With PBE0-D3(BJ)//ωB97X-D3(BJ), we obtain for dissociative ionization of gas-phase CoCl2(NH2) by electron impact to give CoCl(NH2)⁺ + Cl + 2e⁻ (remark: not checked against measurements; a ground state's spin is unsure) a thermochemical onset at 0 K of 11.43 eV. Calculations on HF* + O* → OH* + F* on Ir(211) with RPBE//rev-vdW-DF2 (remark: not checked against measurements) yield a ΔE of reaction with adsorbates at infinite separation of -0.45 eV. Calculations on gaseous InH2⁺ (singlet, cation of: indium dihydride) with ωB97X-D3(BJ) yield a center-to-ligand In-H separation of 1.657 Å and a θ_H-In-H of 180 °. With HSE06 + transition-state theory with r2SCAN prefactors, we obtain for interstitial hydrogen in amorphous InGaZnO4 (168-atom sample no. 3) (remark: a learned potential made the glass; the activation energy is too high, to judge by measurements) an Ea of defect diffusion in charge state +1, 100–400 °C of 1.56 eV and a log₁₀(D₀ / cm² s⁻¹) for charge state +1, 100–400 °C of -1.3.